Calculated properties

At the LAK on r²SCAN geometries level, an O atom (bonded to 2 In and 1 Zn; 3.17 Å from the defect) at an O vacancy (charge 0; the missing O was bonded to 1 In, 1 Ga and 1 Zn; nearest metals In at 1.4 Å, Ga at 1.4 Å, Zn at 2.6 Å, Zn at 3.4 Å and Zn at 3.5 Å) in low-density a-InGaZnO₄ model with ρ = 5.24 g·cm⁻³ (remark: such values missed their lab check; a learned potential made the glass; the sign means little, as η is near 1) shows a quadrupole coupling C_Q of ¹⁷O of 5.02 MHz.